First-principles data

Mn2CoSb in Imm2
functional: DFT-r2SCAN
mean Mn on-site force constant: 102 N/m
mean Co on-site force constant: 55 N/m
mean Sb on-site force constant: 146 N/m

C10H6CaN4O4 in I41/amd, No. 141, mobile electrons
functional: HSE06 + SOC
thermoelectric power at 300 K and a carrier density of 1e+18 cm⁻³: -702 uV/K
thermoelectric power at 300 K and a carrier density of 1e+19 cm⁻³: -504 uV/K
thermoelectric power at 300 K and a carrier density of 1e+20 cm⁻³: -305 uV/K
thermoelectric power at 300 K and a carrier density of 1e+21 cm⁻³: -109 uV/K

wurtzite-derived beta-copper gallium oxide
functional: DFT-r2SCAN
ε(0): 12.1

silicon monotelluride in Cmc21, No. 36
functional: r2SCAN+rVV10
specific heat capacity at constant volume c_V (T = 298 K): 0.285 kJ/(kg K)

In2 S3 Se1 Zn1 in P1, No. 1
functional: r2SCAN+rVV10
ΔH_f: -0.79 eV/atom

nickel uranium oxide NiU2O6 in P321, No. 150, temp. 300 K
functional: r2SCAN+U
3rd-order/2nd-order force ratio in percent for thermal displacements with classical statistics: 14
Γ_4ph as a percentage of Γ_total for heat-carrying phonons: 3
percentage of lattice thermal conductivity from wave-like tunnelling: 9

ordered ZnSn0.5Ge0.5N2 in Pmn21, No. 31
functional: DFT-r2SCAN
phonon free energy F_ph(50 K): 72 meV atom⁻¹
phonon free energy F_ph(100 K): 70 meV atom⁻¹
phonon free energy F_ph(200 K): 62 meV atom⁻¹
phonon free energy F_ph(298 K): 46 meV atom⁻¹
phonon free energy F_ph(600 K): -37 meV atom⁻¹
phonon free energy F_ph(1000 K): -201 meV atom⁻¹

CaPbF6 in Fm-3m
functional: DFT-r2SCAN
formation energy relative to the convex hull: 8 meV atom⁻¹
cohesive energy per atom: 4.17 eV/atom
mass per unit volume: 3.74 g/cm^3
DFT+SOC formation energy: -2.863 eV/atom